Calculations on α-iron(III) oxide(11-20) surface (R-3c) (9.4 Å thick) with HSEsol yield an electron affinity of 5.67 eV. As measured, Fe2O3 (α, R-3c) has an electron affinity of 4.5 eV. With DFT-HSE06, we obtain for Cd2MgSe3(10-10) surface (P-3m1) (3.4 Å thick) an electron affinity of 4.17 eV. With DFT-r2SCAN, we obtain for Au2KTe2Tl(11-20) surface (P-3m1) (9.3 Å thick) an electron affinity of 2.78 eV. Calculations on F6Pb2Sr(001) surface (Immm) (12.4 Å thick) with DFT-r2SCAN yield an electron affinity of 1.86 eV.